{"formula": "orthorhombic Al₂CrO₄", "sg": "Imma", "xc": "r2SCAN+U+rVV10", "V/N [A^3/atom]": 9.7}